[PBEsol on r²SCAN+rVV10 geometries] a free-standing (201) film of 7 cation layers cut from antipolar orthorhombic (Pbca) ZrO2, indexed on a 10.1 × 5.3 × 5.1 Å cell, bare (remark: not checked against measurements): E_surf (mean of both faces) = 1.43 J m⁻², E_rel (reference: bulk monoclinic P21/c) = 521.2 meV per cation, energy of the uncleaved crystal above the bulk monoclinic phase (space group P21/c) = 41.0 meV per cation, abs(E_vac(top face) − E_vac(bottom face)) = 0.00 eV
[PBEsol on r²SCAN+rVV10 geometries] unsupported (110) nanosheet comprising 6 cationic layers of t-HfO2 (P42/nmc), 2 oxygen per 26 Å² of each face exchanged for 2 fluorine apiece, indices for lattice parameters 3.6, 3.6 and 5.2 Å (remark: not checked against measurements; it may have no barrier to the lower form; only metastable): E_surf (mean of both faces, relative to the crystal and free HF and H2O at 0 K) = -1.30 J m⁻², formation energy relative to bulk monoclinic P21/c and gas-phase HF and H2O at 0 K = -217.1 meV per cation, abs(E_vac(top face) − E_vac(bottom face)) = 0.00 eV
[r²SCAN+rVV10] free-standing (111) slab of polar orthorhombic (Pca21) Hf0.5Zr0.5O2 with 5 cation layers, polarization along c, alternating Hf and Zr planes, 1 F⁻ adsorbed on the positive surface and as many O replaced by F on the negative surface per 45 Å² cell (remark: not checked against measurements): E_surf (mean of both faces, relative to the crystal and free HF and H2O at 0 K) = 1.06 J m⁻², formation energy relative to bulk monoclinic P21/c and gas-phase HF and H2O at 0 K = 337.9 meV per cation, energy of the uncleaved crystal above the bulk monoclinic phase (space group P21/c) = 38.7 meV per cation, surface charge-pair formation energy E_f with respect to the clean film (per pair, HF in, H2O out, favorable if negative) = -3.433 eV, vacuum level step across the film (positive-polarization side minus negative-polarization side) = 0.49 eV, ionisation energy minus that of the adsorbate-free film (taken from the bulk valence band edge, mean of both sides) = 0.12 eV